Simulation summary

Compound  Space group  System  Theory  Result
rhombohedral Ba2Br6InK  R3  -  r2SCAN+SOC  electron effective mass 1.30 m0
tetragonal AlInScTi  I4/mmm  -  r2SCAN+SOC  net magnetization 0.45 Bohr magnetons per atom
rhombohedral CsIrS2  R3m  -  optB88-vdW  calculated energy gap 1.28 eV
rhombohedral ordered Ge0.5Sn2.5C  R3m  -  PET-MAD-S 1.6 (machine-learned potential)  atomic volume 22.2 Å³/atom
monoclinic Al2AsBi3GaIn  Pm  lattice fixed to that of InAl2GaAsSb3  r2SCAN meta-GGA  mean nearest-neighbour distance 2.580 Å; average distance from the Bi site to its 4 nearest neighbors 2.706 Å
orthorhombic CrNb5  Cmmm  under 10 GPa  r2SCAN meta-GGA  maximum distance from Cr to its first-shell neighbors 2.806 Å; relative volume change -4.906 %
rhombohedral ordered BeCdS1.5Te0.5  R3m  -  HSE06 hybrid DFT  calculated energy gap 1.95 eV
Hf2SiN  Immm  -  PET-OMat-S (machine-learned potential)  atomic volume 15.3 Å³/atom